Simulation summary

Calculations on a recoiling Si atom in SiO2 (α-quartz structure, bonded to 4 O, 180-atom cell at 0 K, kicked about 3° off the line of one of its bonds, away from that neighbour, 66° from pointing at a bonded neighbour, 68° from the c axis, on a line that passes 1.4 Å from the Si atom 4.7 Å ahead, one trajectory after a recoil of 39.1 eV) with r2SCAN molecular dynamics yield a distance of the struck atom from its site (at 414.77 fs) of 3.71 Å. Calculations on the N primary knock-on atom (PKA) in hexagonal aluminum nitride (AlN) [P6_3mc] (wurtzite phase, primary knock-on atom with 4 Al nearest neighbors, 192-atom simulation cell, T = 0 K, initial velocity along [0.11 0.08 -0.19 -1], 10° from the vector to a nearest neighbor, aimed 0.3 Å wide of the Al atom 1.9 Å ahead, one 51.4 eV recoil event) with r2SCAN molecular dynamics yield a distance of the struck atom from its site (at 294.3 fs) of 2.79 Å. With r2SCAN molecular dynamics, we obtain for the O primary knock-on atom (PKA) in N2OSi2 (sinoite lattice with c < b < a, 2-fold Si-coordinated site, cell size 200 atoms, temperature 0 K, knock-on direction ca. 3° off [0-10], 100° off the vector to a bonded neighbour, one simulation with 13.1 eV transferred to the struck atom) a distance of the struck atom from its site (at 28.56 fs) of 2.34 Å, a distance of the struck atom from its site (at 41.89 fs) of 2.72 Å, a distance of the struck atom from its site (at 61.75 fs) of 3.33 Å, a distance of the struck atom from its site (at 93.11 fs) of 3.64 Å, a distance of the struck atom from its site (at 141.5 fs) of 3.23 Å and a distance of the struck atom from its site (at 208.17 fs) of 2.93 Å. Calculations on the N primary knock-on atom (PKA) in N4Si3 (β-Si3N4, 182-atom supercell, T = 0 K, single 17.2 eV recoil event, site not on a 3-fold axis, coordinated by 3 Si, initial velocity ≈3° from [-1010] and 55° from the vector to a bonded atom, N lying 4.1 Å along and 0.5 Å off the recoil line) with r2SCAN molecular dynamics yield a distance of the struck atom from its site (at 2.96 fs) of 0.45 Å, a distance of the struck atom from its site (at 3.73 fs) of 0.56 Å, a distance of the struck atom from its site (at 5.35 fs) of 0.78 Å, a distance of the struck atom from its site (at 7.97 fs) of 1.10 Å, a distance of the struck atom from its site (at 11.92 fs) of 1.53 Å and a distance of the struck atom from its site (at 18.21 fs) of 2.06 Å. Calculations on the As primary knock-on atom (PKA) in cubic gallium arsenide (GaAs) [F-43m] (primary knock-on atom with 4 bonds to Ga, given 22.6 eV of kinetic energy along [-0.2 -1 -0.57], 29° from head-on with a bonded neighbor, aimed 1.2 Å wide of the Ga atom 2.1 Å ahead, one 144-atom simulation at 0 K) with r2SCAN molecular dynamics yield a distance of the struck atom from its site (at 679.65 fs) of 2.08 Å and a distance of the struck atom from its site (at 1012.28 fs) of 2.50 Å. Calculations on the Si primary knock-on atom (PKA) in cubic Si [Fd-3m] (primary knock-on atom with 4 bonds to Si, given 22.6 eV of kinetic energy along [-1 0.19 0], 47° from head-on with a bonded neighbor, aimed 1.5 Å wide of the Si atom 4.3 Å ahead, one 144-atom simulation at 0 K) with r2SCAN molecular dynamics yield a distance of the struck atom from its site (at 3.64 fs) of 0.45 Å, a distance of the struck atom from its site (at 5.51 fs) of 0.67 Å, a distance of the struck atom from its site (at 7.46 fs) of 0.89 Å, a distance of the struck atom from its site (at 11.63 fs) of 1.34 Å, a distance of the struck atom from its site (at 17.2 fs) of 1.89 Å and a distance of the struck atom from its site (at 25.25 fs) of 2.67 Å. With r2SCAN molecular dynamics, we obtain for the Ge primary knock-on atom (PKA) in cubic GeSi [F-43m] (primary knock-on atom with 4 bonds to Si, given 17.2 eV of kinetic energy along [0.32 -0.48 1], 26° from head-on with a bonded neighbor, aimed 1.1 Å wide of the Si atom 2.2 Å ahead, one 144-atom simulation at 0 K) a distance of the struck atom from its site (at 6.35 fs) of 0.42 Å, a distance of the struck atom from its site (at 8.08 fs) of 0.53 Å, a distance of the struck atom from its site (at 11.75 fs) of 0.75 Å, a distance of the struck atom from its site (at 18.13 fs) of 1.08 Å, a distance of the struck atom from its site (at 27.59 fs) of 1.45 Å and a distance of the struck atom from its site (at 40.4 fs) of 1.89 Å. With r2SCAN molecular dynamics, we obtain for a recoiling Si atom in SiC [P63mc] (4H polytype, on one of the polytype's inequivalent sites, bonded to 4 C, 192-atom cell at 0 K, kicked along [0 1 -1 0.21], 68° from pointing at a bonded neighbour, on a line that passes 1.7 Å from the Si atom 2.6 Å ahead, one trajectory after a recoil of 24.8 eV) a distance of the struck atom from its site (at 38.89 fs) of 2.86 Å, a distance of the struck atom from its site (at 54.76 fs) of 3.08 Å, a distance of the struck atom from its site (at 84.01 fs) of 3.04 Å, a distance of the struck atom from its site (at 123 fs) of 3.48 Å, a distance of the struck atom from its site (at 184.73 fs) of 3.86 Å and a distance of the struck atom from its site (at 275.7 fs) of 3.66 Å. With r2SCAN molecular dynamics, we obtain for a recoiling Mg atom in MgO [Fm-3m] (bonded to 6 O, 184-atom cell at 0 K, kicked about 3° off [211], 37° from pointing at a bonded neighbour, on a line that passes 1.1 Å from the O atom 3.5 Å ahead, one trajectory after a recoil of 56.3 eV) a distance of the struck atom from its site (at 33.93 fs) of 3.48 Å, a distance of the struck atom from its site (at 51.24 fs) of 3.42 Å, a distance of the struck atom from its site (at 76.84 fs) of 3.32 Å, a distance of the struck atom from its site (at 116.6 fs) of 3.59 Å, a distance of the struck atom from its site (at 171.35 fs) of 3.53 Å and a distance of the struck atom from its site (at 257.59 fs) of 3.22 Å.